{"compound": "amorphous InGaZnO4 with a low mass density of 4.75 g cm⁻³", "system": "In atom (bonded to 5 O at 2.12 to 2.18 Å), melt-quench model no. 3, without defects", "method": "r2SCAN with semicore states", "remark": "such values missed their lab check, which had only other elements; a learned potential made the glass", "¹¹⁵In nuclear quadrupole coupling constant (C_Q) [MHz]": -52}